MoSi2 on Si(001), with segregated In by r2SCAN with HSE06 band edges (remark: this method failed its lab check) → n-SBH 0.71 eV, p-SBH 0.41 eV
Pm-3m Pd₃Sn (110)/Pnma Sr₃GeO (100) stack by r2SCAN+rVV10 → minimum atom–atom distance between film and substrate 2.29 Å, interfacial dipole energy 2.30 eV
Fm-3m LaSe (100)/P-6m2 MoP (10-11) stack by r2SCAN+rVV10 → work of separation W_sep 2.42 J/m², minimum atom–atom distance between film and substrate 2.70 Å, contact potential difference Φ(film) − Φ(substrate) -2.08 eV
a-Zr₀.₈Al₀.₂O₁.₁₆N₀.₅/GaN by r2SCAN with hybrid band edges (remark: a learned potential made the glass; this method failed a lab check: barrier for electrons) → CBO (insulator relative to the semiconductor) 0.743 eV
a-MgO/GaSb by dielectric-dependent PBE0 (remark: a learned potential made the glass; this method failed its lab check) → calculated band gap of the dielectric 5.660 eV
Pm-3m TiIr₃ (100)/Pm-3m LiTl (100) stack by r2SCAN+rVV10 → work of separation W_sep 3.11 J/m², minimum atom–atom distance between film and substrate 2.50 Å, contact potential difference Φ(film) − Φ(substrate) 2.28 eV
P2₁2₁2₁ ZnO₂H₂ (001) on top of Fm-3m Rb₂PtCl₆ (100) by r2SCAN+rVV10 with HSE06 band edges → valence band discontinuity ΔEv (positive if higher in the film) -0.21 eV, conduction band discontinuity ΔEc (positive if higher in the film) 1.70 eV
Er₃Si₅/Si (111), with W segregation by r²SCAN → energy per unit interface area 0.98 J/m²
NbC/Ge (111) by r²SCAN → energy per unit interface area 0.88 J/m²
Fm-3m DyH₂ (111)/P6₃mc AlN (10-10) stack by r2SCAN+rVV10 → minimum atom–atom distance between film and substrate 1.66 Å, interfacial dipole energy 0.03 eV
Cmcm AgCuS (010)/Fdd2 Sr₃P₄ (100) stack by r2SCAN+rVV10 → minimum atom–atom distance between film and substrate 2.23 Å
Pt (111)/Pd-terminated delafossite-type PdCoO₂ (0001) by r2SCAN+rVV10 → work of separation W_sep 4.41 J/m², adhesion energy Wad (capped at twice the metal's surface energy) 4.20 J/m², contact angle θ 0 °, film–substrate separation 2.32 Å